Computed values

When CdInO₄Sc in R3m, No. 160 (P = 7.5 GPa) is calculated with PBEsol, the a is 3.404 angstrom, the c is 27.40 angstrom, the ρ_calc is 6.091 g/cm^3, the mean distance to the closest neighbouring atom is 2.074 angstrom, the smallest first-neighbour distance of cadmium is 2.128 angstrom and the longest Cd bond length in the first coordination shell is 2.153 angstrom. When ordered W₀.₅Mo₀.₅S₁.₇₅Se₀.₂₅ in Cm, No. 8 (+1% [001] uniaxial strain) is calculated with PBE+D3(BJ), the a is 24.97 angstrom, the lattice parameter b is 3.161 angstrom, the c is 5.537 angstrom, the ρ_calc is 6.724 g/cm^3, the mean distance to the closest neighbouring atom is 2.414 angstrom and the smallest first-neighbour distance of sulfur is 2.400 angstrom. When Sr2IrNiO6 in I4/m (at 4 GPa) is calculated with PBE, the a is 5.499 angstrom, the c is 7.979 angstrom, the ρ_calc is 7.188 g/cm^3, the mean distance to the closest neighbouring atom is 2.077 angstrom, the smallest first-neighbour distance of nickel is 2.002 angstrom and the longest Ni bond length in the first coordination shell is 2.031 angstrom. When Au₄Li in R-3m, No. 166 (under biaxial strain of -1.5% in the (0001) plane) is calculated with PBE, the a is 2.843 angstrom, the c is 36.47 angstrom, the ρ_calc is 15.51 g/cm^3, the mean distance to the closest neighbouring atom is 2.764 angstrom, the smallest first-neighbour distance of gold is 2.711 angstrom and the longest Au bond length in the first coordination shell is 3.108 angstrom. When HLiO in P4/nmm, No. 129 is calculated with PBE+D3(BJ), the a is 3.506 angstrom, the c is 4.064 angstrom, the ρ_calc is 1.592 g/cm^3, the mean distance to the closest neighbouring atom is 1.295 angstrom, the smallest first-neighbour distance of hydrogen is 0.970 angstrom and the longest H bond length in the first coordination shell is 0.970 angstrom. Measurements on it find a = 3.549, c = 4.334 Å (tetragonal, single crystal, single-crystal neutron diffraction) and a density of 1.5 g/cm³ (298 K). When IIn₂P in P-6m2, No. 187 (P = 4 GPa) is calculated with rev-vdW-DF2, the a is 3.975 angstrom, the c is 17.37 angstrom, the ρ_calc is 5.412 g/cm^3, the mean distance to the closest neighbouring atom is 2.772 angstrom, the smallest first-neighbour distance of iodine is 3.055 angstrom and the longest I bond length in the first coordination shell is 3.055 angstrom. When BiLi₂Mn₃O₈ in R-3m, No. 166 is calculated with PBE+U, the a is 6.042 angstrom and the c is 15.98 angstrom. We ran rev-vdW-DF2 on AlBN₂ in P3m1, No. 156 and found that its a is 2.796 angstrom, its c is 9.435 angstrom, its ρ_calc is 3.422 g/cm^3 and its mean distance to the closest neighbouring atom is 1.711 angstrom.